Si, C interstitial defect next to a N interstitial defect, charge 0, Cs symmetry, local vibrational mode: the 3rd highest of 6, shared by the defect's N and C / HSE06 at r2SCAN's lattice / harmonic wavenumber for a supercell of 64 lattice sites with single-k-point sampling: 749 1/cm
OH-terminated amorphous SiO2 (4.1 OH nm⁻²), band of the antisymmetric Si-O stretch of O bonded to two Si (one mode per cell) at the reacting site after the step O-H* + SiMe3Cl → O-SiMe2Cl* + CH4, 1.5 nm² cell / rev-vdW-DF2 (remark: such values missed their lab check in r2SCAN+rVV10; one small patch, and a learned potential made the glass; the product may have lower forms) / harmonic wavenumber: 1103 1/cm